Relaxed structures from a DFT study of the recoil ejection of H2O from the surface of amorphous HfO2 with 6.7 OH per nm², then modified (added HF: 6.7 per nm²)

They can include metastable forms, forms that only their symmetry keeps from distorting, and reference structures, such as a clean host or a free molecule. Many lattices were held, and may come from another functional. Learned potentials proposed many of the starting structures, and made any amorphous part.

A slab (8 F, 22 H, 28 Hf and 63 O atoms), relaxed in r2SCAN with the first 49 atoms held:
121
Lattice="11.0452 0 0 -0.3012 10.8186 0 0 0 27.5" pbc="T T F"
H 3.936 6.808 2
O 4.147 7.473 2.655
H 0.503 1.544 3.021
H 2.618 3.776 3.006
O 1.034 0.885 3.479
O 1.971 3.436 3.627
H 6.892 8.544 3.691
O 1.544 9.102 3.869
O 9.528 8.735 4.066
Hf 3.057 7.979 4.209
H 4.377 10.627 4.22
O 2.018 6.307 4.3
O 4.565 9.685 4.311
O 6.901 8.257 4.61
Hf -0.088 9.996 4.558
O 10.165 4.413 4.75
Hf 2.333 1.742 4.914
O 4.261 1.958 4.916
Hf 1.026 4.792 4.981
H 6.879 6.044 4.958
O 9.872 0.572 5.287
O 6.962 5.309 5.578
O 7.571 2.533 5.751
Hf 8.725 8.243 5.782
O 1.72 0.124 5.932
Hf 5.617 9.168 6.042
O 1.548 3.061 6.13
Hf 8.717 4.309 6.109
O 3.958 7.954 6.117
Hf 5.618 2.347 6.356
O 9.403 6.454 6.389
O 10.53 9.066 6.431
O 5.564 0.263 6.567
Hf 8.797 1.012 6.78
O 7.66 9.826 6.836
O 0.983 5.385 6.872
O 5.046 4.194 6.951
O 6.887 7.56 6.973
O 9.74 2.813 7.215
Hf 6.206 5.764 7.69
O 1.466 8.172 7.661
Hf 0.733 10.249 7.7
Hf -0.152 6.857 7.828
Hf 0.517 3.438 7.92
O 7.726 4.499 7.956
O 4.279 2.079 8.061
O 6.846 1.814 8.203
Hf 3.387 7.977 8.179
O 5.192 9.052 8.168
O 9.997 0.183 8.197
O 1.037 1.459 8.383
O 4.195 6.094 8.356
O 2.822 10.113 8.506
Hf 5.275 0.329 8.661
Hf 4.011 3.99 8.715
O 10.376 5.037 8.663
O 9.392 8.094 8.788
Hf 7.382 8.673 8.774
O 2.128 3.828 9.161
O 6.762 6.83 9.421
O 6.724 10.446 9.525
Hf 7.376 3.065 9.682
O 0.451 9.87 9.706
Hf 10.73 1.047 9.92
O 5.553 4.097 9.985
O 0.399 6.927 9.983
O 8.831 1.764 10.164
O 0.016 3.091 10.217
O 3.013 8.07 10.209
O 4.292 0.393 10.432
Hf 2.342 10.007 10.537
O 8.182 4.705 10.597
Hf 10.164 5.043 10.671
Hf 10.06 8.549 10.817
O 7.899 8.691 10.845
O 6.465 1.757 11.055
O 3.204 5.093 11.11
O 1.529 1.07 11.216
O 9.609 10.534 11.236
Hf 7.917 0.199 11.258
Hf 1.838 3.395 11.254
Hf 7.385 6.602 11.367
Hf 1.971 6.726 11.364
O 9.399 6.723 11.52
F 5.277 6.443 11.614
O 3.724 2.733 11.713
O 0.827 5.09 11.783
O 0.998 8.658 11.86
Hf 4.915 4.409 12.058
H 1.344 0.834 12.171
Hf 4.863 1.088 12.279
F 3.266 10.087 12.387
H 9.154 3.07 12.63
O 9.737 3.856 12.612
O 6.079 10.454 12.591
F 6.818 4.984 12.654
H 1.013 9.018 12.771
F 8.475 1.406 12.897
H 6 9.552 12.937
F 1.199 2.905 13.117
H 10.569 3.59 13.05
F 7.22 7.568 13.113
O 9.668 8.664 13.135
F 2.497 6.986 13.238
O 5.624 2.834 13.285
H 8.831 8.192 13.339
H 6.563 2.888 13.507
H 9.663 9.499 13.652
O 1.044 10.767 13.668
H 3.474 5.84 13.848
O 4.048 5.039 13.868
H 2.204 0.205 14.054
H 9.312 0.74 14.065
F 3.941 0.999 14.076
H 0.611 0.216 14.254
H 3.638 4.305 14.499
H 2.162 3.102 14.629
O 9.885 0.181 14.652
H 3.487 2.406 14.95
O 2.967 3.21 15.174
H 9.473 0.152 15.522
